[HSE06+D3(BJ)//r2SCAN+rVV10] adsorbed titanium cluster of 6 atoms on single-layer MoSe2, no reaction with the surface (remark: the same calculation in r2SCAN+rVV10 missed its lab check; rests on an intact structure that is metastable against reacting with the surface; the program warned about an electronic state): energy of the heaped or upright form relative to the flat-lying form = -0.36 eV
[HSE06] magnesium oxide (MgO), vanadium on the Mg site, total magnetic moment 1 μB for q = +2 and 2 μB for q = +1 (remark: such energies were too low in their lab check): vertical PL energy, conduction band electron captured by the defect at q = +2 = 3.44 eV, vertical excitation energy from the defect level to the CBM, initial charge state +1 = 5.98 eV, vertical emission energy for radiative capture of a hole by the defect in charge state +1 = 0.56 eV, vertical optical ionization energy, hole to the valence band, initial charge state +2 = 3.09 eV